Computed values

Formula  Symmetry  Theory  Result
HfNb  Imma  r²SCAN  average Hf Bader charge 0.65 e; average Nb Bader charge -0.65 e
MgFeCrO<sub>4</sub>  Imma  r2SCAN+U  average Mg Bader charge 1.75 e; average Fe Bader charge 1.91 e; average Cr Bader charge 1.86 e; average O Bader charge -1.38 e
RbPaGeO5  C2/c  r²SCAN  average Rb Bader charge 0.86 e; average Pa Bader charge 3.04 e; average Ge Bader charge 2.46 e; average O Bader charge -1.27 e
Ba<sub>4</sub>Os<sub>6</sub>O<sub>18</sub>Cl  I23  r²SCAN  average Ba Bader charge 1.66 e; average Os Bader charge 2.19 e; average O Bader charge -1.06 e; average Cl Bader charge -0.77 e
AgAu<sub>2</sub>Sn<sub>3</sub>  Pnma  r²SCAN  average Ag Bader charge -0.11 e; average Au Bader charge -0.80 e; average Sn Bader charge 0.57 e
Na<sub>4</sub>Pu<sub>3</sub>HfTe<sub>8</sub>  R-3m  r2SCAN+rVV10  average Na Bader charge 0.85 e; average Pu Bader charge 1.53 e; average Hf Bader charge 1.88 e; average Te Bader charge -1.23 e
Rb<sub>6</sub>InAs<sub>3</sub>  P2<sub>1</sub>/m  r2SCAN+rVV10  average Rb Bader charge 0.71 e; average In Bader charge 0.40 e; average As Bader charge -1.56 e
Ni<sub>4</sub>Pt<sub>4</sub>Cu<sub>5</sub>  I4/m  r²SCAN  average Ni Bader charge 0.23 e; average Pt Bader charge -0.56 e; average Cu Bader charge 0.26 e